Simulation summary

Compound & Symmetry & System & Theory & Remark & Result \\
\hline
breakup of free CoH(CO)$_{4}$⁺ into the CO⁺ fragment ion and its neutral partner CoH(CO)$_{3}$ & - & - & ωB97M-V//ωB97X-D3(BJ) & not checked against measurements; far from the other functionals; the double hybrid and the other functionals disagree & dissociation energy at 0 K 7.90 eV \\
octafluorocyclobutane adsorbed on hydroxylated anatase TiO2(001), with 4.7 terminal OH per nm² & - & adsorbed without dissociation, 0.78/nm² & HSE06-D3//r2SCAN+rVV10 & not checked against measurements; the real surface's reconstruction is left out & adsorption energy E$_{ads}$ (negative = exothermic) -0.38 eV \\
Al substituting for Ta in amorphous TaN & - & avg. over sites & PBEsol on r2SCAN geometries & not checked against measurements; a learned potential made the glass & site-substitution energy against elemental bulk Al and Ta 0.88 eV \\
cleavage of the PtI–I bond in gas-phase PtI$_{2}$ & - & - & B2GP-PLYP-D3(BJ)//ωB97X-D3(BJ) & not checked against measurements; includes a large, rough spin-orbit shift & bond strength (BDE, 0 K) 2.61 eV \\
zinc indium gallium oxide (ZnInGaO$_{4}$) & R3m & S$_{O}$, ordered model, O site with 1 Ga and 3 Zn nearest neighbors, neutral defect density 1e20 cm⁻³, isotropic average & r2SCAN + T-matrix and Boltzmann transport & this method missed its lab check; the real, disordered material conducts heat much less well & lattice thermal conductivity (LTC) at T = 200 K 36.1 W/m-K; lattice thermal conductivity (LTC) at T = 400 K 15.6 W/m-K; lattice thermal conductivity (LTC) at T = 600 K 10.1 W/m-K \\
bare GaAs(001)c(4×4)α slab & - & reaction SiH4(g) → SiH3* + H* (dissociative adsorption; SiH3 goes to the As atom and H to the Ga atom) at the two atoms of one dimer (bare Ga and bare As), central dimer of the block, 1.28 nm² surface cell & HSE06-D3(BJ)//r2SCAN+rVV10 & r2SCAN+rVV10 missed its lab check on barriers & E$_{a}$ (relative to the adsorbed state) 1.09 eV; transition-state energy relative to the separated reactants 0.63 eV; reverse reaction barrier 1.33 eV; maximum uphill energy along the reaction pathway, from any state to any later one 1.09 eV \\
an adlayer of atomic N on Si-terminated C54-TiSi2(111) & - & 1.36 nm² cell & r2SCAN+rVV10//rev-vdW-DF2 & not checked against measurements; the surface itself rearranges; lies above a mixture of thinner and denser layers in rev-vdW-DF2 & integral formation energy per adsorbate at 6.6 nm⁻², referred to gaseous N$_{2}$ -1.30 eV; integral formation energy per adsorbate at 8.8 nm⁻², referred to gaseous N$_{2}$ -1.28 eV; integral formation energy per adsorbate at 13.2 nm⁻², referred to gaseous N$_{2}$ -1.30 eV; integral formation energy per adsorbate at 15.4 nm⁻², referred to gaseous N$_{2}$ -1.31 eV \\
gas-phase ligand exchange CuCl + Al(N(CH3)2)3 → Cu(N(CH3)2) + Al(N(CH3)2)2Cl & - & - & collision-limit rate theory on ωB97M-V//ωB97X-D3(BJ) & not checked against measurements; no saddle was found, and the real rate may be far lower; the pair may be trapped as a complex & log₁₀ of the upper-bound fraction of reactive collisions at 100 °C (infinite-pressure limit) -8.1; log₁₀ of the upper-bound fraction of reactive collisions at 200 °C (infinite-pressure limit) -6.0; log₁₀ of the upper-bound fraction of reactive collisions at 300 °C (infinite-pressure limit) -4.6; log₁₀ of the upper-bound fraction of reactive collisions at 400 °C (infinite-pressure limit) -3.6 \\
gaseous GaCl2(SMe) & - & name: dichloro(methanethiolato)gallium & r2SCAN-D4//ωB97X-D3(BJ) & not checked against measurements & vertical ionization potential 9.62 eV; IP_ad 9.26 eV; electron affinity at the fixed neutral geometry 0.17 eV; adiabatic EA 1.58 eV; vertical detachment energy of the anion 2.71 eV \\
Si(111), with one H on each top Si atom & - & etch step (*Si)SiF3 + F(g) → *Si• + SiF4(g) (F• breaking the last Si-Si back bond; once the site has reacted with 2 HF), 1.15 nm² cell & HSE06-D3(BJ)//r2SCAN+rVV10 & not checked against measurements & reaction energy from the separated reactants to the separated products -4.38 eV \\
hydroxylated α-Al$_{2}$O$_{3}$(0001) (15.3 bridging OH/nm²) & - & surface O atom (bonded to H and 2 Al, and to Si of the adsorbate; donating 2 H bonds to O; 0.1 Å above the adsorbate-free surface's top heavy atom) beside intact adsorbed SiF2, 0.73 nm⁻² coverage & r2SCAN ΔSCF on r2SCAN+rVV10 geometries & its lab check passed, but had no case like this & O 1s BE (vs. E$_{vac}$ of the adsorbate-free surface, one-point calibration to experiment) 536.73 eV; O 1s CLS relative to the substrate component 2.49 eV; O 1s core-level shift excluding final-state screening, relative to the same line of the substrate 2.09 eV; O 1s final-state shift vs. the substrate line 0.40 eV \\
α-cristobalite SiO2(101) with 4.9 single silanols per nm² & - & N atom (in C6H19N3Sb; bonded to 2 C and Sb; accepting an H bond from O) of reacted Sb(NMe2)3 (turned into C6H19N3Sb (with H from the slab, on O)), coverage 0.61 per nm² & r2SCAN on r2SCAN+rVV10 geometries & other products may be lower; less sure, as electrons probably drifted into a level that the hole pulls down & atoms-in-molecules (AIM) charge on N with the core vacancy present and its charge counted -1.19 e; adsorbate's uptake of Bader electrons in response to core ionisation (overstates the charge transfer) 0.14 \\
gas-phase dissociation SiH2(SiMe3) → SiH2 + SiMe3 & - & - & ωB97M-V//ωB97X-D3(BJ) & not checked against measurements & bond strength (BDE, 0 K) 2.45 eV \\
N adatom on Ir(111) precovered with 13.6 F atoms per nm² & - & lateral cell area: 1.03 nm² & optB88-vdW//rev-vdW-DF2 & the same calculation in rev-vdW-DF2 missed its lab check on clean surfaces & formation energy ΔE$_{f}$ with respect to gaseous NH$_{3}$ and H$_{2}$ 1.68 eV; ΔE$_{ads}$ relative to the clean surface (positive = weaker adsorption) 1.17 eV \\
electron-induced loss of a singly charged fluorine cation from gas-phase CF$_{4}$ leaving neutral CF$_{3}$ and 2 free electrons & - & - & B2GP-PLYP-D3(BJ)//ωB97X-D3(BJ) & this method's mean absolute error is over its lab check's limit & minimum energy thermochemically required for the reaction at 0 K 22.80 eV \\
Ag$_{2}$ScAl intermetallic & Fm-3m & geometry optimized at the r²SCAN level & PBEsol & - & v$_{F}$ (Fermi-surface average) 6.47 ×10⁵ m/s \\
amorphous Si3N4 with 4.3 NH2 and 4.3 NH per nm² & - & reaction [C7H5O2]* + Ru(EtCp)2 → EtCp* + [C7H5O2]Ru(EtCp) (Ru(EtCp)2 = bis(ethylcyclopentadienyl)ruthenium) at a full inhibitor layer of benzoic acid (bound by PhCOOH + NH2* → C7H5O2* + NH3; 4.3 per nm²), 1.16 nm² cell & rev-vdW-DF2//r2SCAN+rVV10 & not checked against measurements; from a constrained structure, not a true saddle; its edge-sharing tetrahedra may be unusually reactive; one patch of a glass that a learned potential made; the slab has a lower form & transition-state energy relative to the separated reactants 10.23 eV; activation energy E$_{a}$ referenced to the adsorbed state 10.87 eV \\
Cp adsorbed on Rh(111) precovered with 7.9 CO per nm² & - & lateral cell area: 1.01 nm² & optB88-vdW//rev-vdW-DF2 & the same calculation in rev-vdW-DF2 missed its lab check on clean surfaces & formation energy ΔE$_{f}$ with respect to gaseous CH$_{4}$ and H$_{2}$ 4.03 eV; ΔE$_{ads}$ relative to the clean surface (positive = weaker adsorption) 0.33 eV \\
Σ77 (645)[11-2] symmetric tilt grain boundary in fcc Cu & - & - & r²SCAN & - & minimum Cu-Cu internuclear distance 2.33 angstrom \\
the gas-phase dissociative electron attachment e⁻ + CH2FCN → CHFCN⁻ + H & - & parent molecule: fluoroacetonitrile & PBE0-D3(BJ)//ωB97X-D3(BJ) & not checked against measurements & minimum energy thermochemically required for the reaction at 0 K 2.26 eV \\
amorphous GaF$_{3}$ & - & vacancy left by removing a top Ga atom (originally bonded to 5 F) and 3 F, A = 1.39 nm² per surface cell & RPBE//r2SCAN+rVV10 & not checked against measurements; one site of one small amorphous model & change in energy once the other metal atoms can change sites 0.35 eV \\
Ru(0001), with a quarter layer of O in hcp hollows (2×2) & - & surface Ru atom (bonded to O and 9 Ru, and to Si of the adsorbate; 1.0 Å below the adsorbate-free surface's top heavy atom; one of 2 alike) beside intact adsorbed SiH3, coverage 0.99 per nm² & PBEsol ΔSCF on r2SCAN+rVV10 geometries & its lab check passed, but had no case like this; at best metastable, as a reacted form is lower & Ru 3d5/2 core-level binding energy (CLBE, Fermi-level reference, aligned to one measured peak) 279.94 eV; Ru 3d5/2 CLS relative to the substrate component -0.05 eV \\
thermal ALD NiSi (substrate: NiSi(111), termination: Ni/Si, pulse order: Ni(iPr-dad)2, Si$_{2}$Cl$_{6}$, H$_{2}$) & - & doses: 10 Pa for 2 s then 100 Pa for 10 s then 100 Pa for 10 s, with 5 s purges, iPr-dad: 1,4-diisopropyl-1,4-diazabutadiene & a mean-field microkinetic model on optB88-vdW//rev-vdW-DF2 (worse than guessing on published processes) & this model missed its lab check; growth from the precursor alone may be false; the model has no sink for the precursor's carbon, so any that stays limits growth; no growth of NiSi, with solid Si3N4 favoured; that may be false, as this functional puts deposition too far uphill & net Ni deposition per ALD cycle at 100 °C 0.00 atoms/nm²; net Si deposition per ALD cycle at 100 °C 0.00 atoms/nm² \\
gaseous Mo(N(CH3)2)3(SiH3) & - & - & ωB97M-V//ωB97X-D3(BJ) & a ground state's spin is unsure & singlet–triplet gap (E$_{S}$ − E$_{T}$) 0.9 kJ/mol \\